GaVO4 (Pnc2) was studied in r²SCAN, where its formation enthalpy equals -2.3 eV atom⁻¹.